First-principles data

PBEsol+D3 run on titanite-type CaGe2O5 (C2/c), Si substituting for Ge (6-fold site), 1 in 8 (remark: doubtful: it includes the strain energy of another functional's geometry) finished: ΔE_sub = -3.26 eV
DFT (PBEsol) run on La₂Pd₄Ga₃Al (C222, no. 21), platinum-on-palladium substitution (site 1 of 3), 1 of 12 replaced finished: ΔE_sub = -0.35 eV
MS1 run on face-centered cubic iridium, germanium on a lattice site, 1 of 27 replaced (remark: doubtful: it includes the strain energy of another functional's geometry) finished: ΔE_sub = 0.57 eV
r2SCAN+SOC run on In₆N₂P₃Sb (Pm, no. 6), tellurium-on-phosphorus substitution (site 2 of 3), 1 of 6 replaced finished: ΔE_sub = 0.35 eV
r2SCAN meta-GGA run on Pb₇S₂Se₅ (C2/m, no. 12), iodine-on-sulfur substitution, 1 of 6 replaced finished: ΔE_sub = 0.69 eV
r2SCAN meta-GGA run on NaAlSi (P4/nmm, no. 129), gallium-on-silicon substitution, 1 of 8 replaced (remark: doubtful) finished: ΔE_sub = 0.11 eV
AM05 run on orthorhombic MnAl₆, indium-on-manganese substitution, 1 of 4 replaced (remark: doubtful: it includes the strain energy of another functional's geometry) finished: ΔE_sub = 3.50 eV
MACE-MPA-0 (machine-learned potential) run on BaPt₂Al₂ (Cmme, no. 67), tin-on-aluminum substitution (4-fold site), 1 of 12 replaced (remark: doubtful) finished: ΔE_sub = 0.34 eV
SevenNet-0 (machine-learned potential) run on AgCu4Sn (F-43m), In substituting for Sn, 1 in 4 finished: ΔE_sub = -0.14 eV
optB88-vdW run on MgLaSn (P6₃/mmc, no. 194), aluminum-on-tin substitution, 1 of 12 replaced (remark: doubtful: it includes the strain energy of another functional's geometry) finished: ΔE_sub = 1.00 eV
DFT (PBEsol) run on Ta₃Ru₄Al (P4/mmm, no. 123), silicon-on-aluminum substitution, 1 of 4 replaced finished: ΔE_sub = 0.34 eV
r2SCAN+SOC run on V₂Ir₃Al (P4/mmm, no. 123), germanium-on-aluminum substitution, 1 of 4 replaced finished: ΔE_sub = 1.82 eV
r2SCAN+rVV10 run on TaMo2CrN2 (P4mm), C substituting for N (next to 4 Cr, 1 Mo and 1 Ta), 1 in 8 finished: ΔE_sub = 1.62 eV
DFT (PBEsol) run on BaInSb (Pnma), Si substituting for Sb, 1 in 8 finished: ΔE_sub = 1.25 eV
r2SCAN+rVV10 run on Ag₄Cu₅ (Cm, no. 8), palladium-on-copper substitution (site 2 of 5), 1 of 20 replaced (remark: doubtful: it includes the strain energy of another functional's geometry) finished: ΔE_sub = -0.46 eV
HSE06 hybrid DFT run on Cu2ZnSiSe4 (Pmn21), Sb substituting for Cu, 1 in 8 (remark: doubtful: it includes the strain energy of another functional's geometry) finished: ΔE_sub = 2.96 eV